Computed values

When the reaction Ru(CH2CHCHCH2)(CO)3(g) + 11/2 O2(g) → Ru(s) + 4 CO2(g) + 3 CO(g) + 3 H2O(g) is calculated with CCSD(T) with measured sublimation enthalpies, the heat of reaction at 298 K (ΔH) is -23.39 eV.
When an Ir atom (bonded to H and 9 C) of intact adsorbed (1,3-cyclohexadiene)(methylcyclopentadienyl)iridium on (2×2) phase of fcc-site O on Ir(111) at 1/4 ML coverage (coverage 0.98 per nm²) is calculated with RPBE ΔSCF on r²SCAN+rVV10 geometries (remark: its lab check passed, but had no case like this; less sure for a transition metal in a compound), the Ir 4f7/2 core-electron binding energy (CEBE) from E$_{F}$ on a scale anchored to one measured line is 61.86 eV and the Ir 4f7/2 relative binding energy (substrate line set to zero) is 1.06 eV.
When an O atom (bonded to 1 Ga and 2 Zn; 3.01 Å from the defect) at an O vacancy (charge 0; the missing O was bonded to 3 Ga; nearest metals Ga at 1.4 Å, Ga at 1.6 Å, Ga at 2.3 Å, Zn at 3.2 Å and Ga at 3.3 Å) in amorphous Ga-Zn oxide (Ga:Zn = 2:1) is calculated with r2SCAN (remark: not checked against measurements; a learned potential made the glass; with the core hole its sign may differ), the O 1s binding energy shift in the initial-state approximation, relative to the O mean in the pristine film is -0.82 eV and the initial-state ΔBE(O 1s) vs. the same atom without the defect is -0.21 eV.
When atomic Cl overlayer on the Ni-Si co-terminated (111) face of NiSi (1.16 nm² cell) is calculated with RPBE//rev-vdW-DF2 (remark: not checked against measurements; the surface itself rearranges), the average formation energy per adsorbate at a coverage of 11.2 nm⁻², relative to gas-phase Cl$_{2}$ is -1.07 eV.
We ran r²SCAN-D4/SMD//B3LYP-D4 on the Si–Cl cleavage reaction of Si(OH)$_{3}$-Cl with OH⁻ in water (3 further explicit waters, etchant at 1 mol/L, direct path with no adduct) (remark: this method missed its lab check) and found that its Gibbs free energy barrier at 25 °C (largest rise from the reactants or any preceding minimum) is 42.6 kJ mol⁻¹ and its log10 of the Eyring rate constant per bond (s⁻¹) at 25 °C and 1 M etchant is 5.3.
When the reaction Zr* + 4 F* + 2 NH3(g) → Zr vacancy + ZrF4(NH3)2(g) at a top Zr atom (originally bonded to already come out onto the surface, 6.4 Å from its site, and has 6 F) on fluorinated monoclinic ZrO$_{2}$(-111) surface at a F coverage of 18.0 nm⁻² (in a rebuilt form of the surface, 1.33 nm² cell) is calculated with ωB97M-V//r²SCAN+rVV10 (remark: not checked against measurements; the surface has many rebuilt forms, and lower ones may exist; the surface is metastable, as it has a lower form), the ΔE$_{overall}$ per atom removed is 0.63 eV.
We ran r2SCAN on an O atom (bonded to 1 In and 2 Ga; 3.47 Å from the defect) at interstitial H (charge +1; as a hydroxyl; nearest metals Ga at 2.3 Å, Ga at 2.4 Å, Ga at 2.5 Å, Ga at 2.8 Å and Ga at 3.4 Å) in amorphous In-Ga-O with In:Ga = 1:5 (remark: such values missed their lab check; a learned potential made the glass; includes a lasting rearrangement of the glass) and found that its nuclear quadrupole coupling constant C_Q of ¹⁷O is 4.30 MHz and its η$_{Q}$ is 0.63.
When a Si vacancy near the interface of SiO2 on Si(001) under 1.5% biaxial compression (7.7 Å into the Si from interface 1, at a site bonded to 4 Si) is calculated with r2SCAN (remark: one site in one model; the same calculation in HSE06 missed its lab check), the thermodynamic transition level ε(0/-1) relative to the Si valence band maximum is 0.38 eV.
We ran HISS on H interstitial in an amorphous In-Ga mixed oxide (In:Ga = 1:1 by moles of metal) (remark: a learned potential made the glass; not checked against measurements; in r2SCAN it would probably ionise first at some sites) and found that its lowest single-hop barrier, standard deviation over sites (q = -1, H moves among the metals) is 0.33 eV.
We ran LDA on an uncharged 180° domain wall in an SnS-type monolayer of GeSe (started between two rows, two walls per 10 cells) (remark: not checked against measurements; the walls overlap; the wall may be at a saddle, and functionals differ widely) and found that its wall line energy γ$_{DW}$ (negative values indicate a preference for stripes) is 29.51 meV/Å and its maximum polar displacement within a domain as a fraction of the single-domain value is 0.79.
When a surface Hf atom (bonded to 4 F and 4 O; 2.3 Å below the adsorbate-free surface's top heavy atom) beside intact adsorbed EtOH on F-terminated m-HfO$_{2}$(-111) (18.3 F nm⁻²) (coverage 0.76 per nm²) is calculated with r²SCAN on r²SCAN+rVV10 geometries (remark: the surface is metastable, as it has a lower form; a bond of the surface opens), the Bader charge on Hf in the ground state is 2.73 e and the Bader charge on Hf in the core-hole state, including the charge of the hole is 2.92 e.
We ran PBE0-D3(BJ)//ωB97X-D3(BJ) on the gas-phase dissociative ionization e⁻ + YCl3(PH3) → YCl2(PH3) + Cl⁺ + 2 e⁻ (remark: not checked against measurements) and found that its minimum energy thermochemically required for the reaction at 0 K is 18.55 eV.
When the reaction SiBr2N(CH3)2* → N(CH3)2* + SiBr2* on Si-terminated TaSi2(10-12) is calculated with harmonic transition-state theory on r²SCAN+rVV10//rev-vdW-DF2 (remark: the same calculation in rev-vdW-DF2 missed its lab check on barriers), the log10 k$_{fwd}$ (s⁻¹) at 200 °C is 4.6, the log10 k$_{fwd}$ (s⁻¹) at 300 °C is 6.1, the log10 k$_{fwd}$ (s⁻¹) at 400 °C is 7.2 and the 300 °C reverse rate constant per site at unit coverages, log10(k/s⁻¹) is 8.3.
We ran ωB97M-V//ωB97X-D3(BJ) on the gas-phase ion-pair formation e⁻ + InF3(SMe2) → InF3⁻ + Me2S⁺ + e⁻ (remark: not checked against measurements) and found that its minimum energy thermochemically required for the reaction at 0 K is 7.39 eV.
When WCl5 adsorbed on chlorinated rutile TiO2(110), with 2.6 terminal Cl and 2.6 bridging Cl per nm² (coverage 0.87 per nm², intact) is calculated with r²SCAN+rVV10 (remark: not checked against measurements; the gap nearly closes, so it's sensitive to the cell and method; depends on the slab's thickness), the E$_{slab}$+ads − E$_{slab}$ − E$_{ads}$,free is -1.20 eV.
We ran RPBE//r²SCAN+rVV10 on the etch step *OH + *OH → *O + H2O(g) (H2O forming from OH and a neighbouring OH; once the site has reacted with 2 HF) on clean MgO(100) surface (1.41 nm² cell) (remark: not checked against measurements; may include halogens' moves to other cations; other bonds change too; the initial surface may have a lower form) and found that its reaction energy (to the separated products, at the best site found) is 0.16 eV.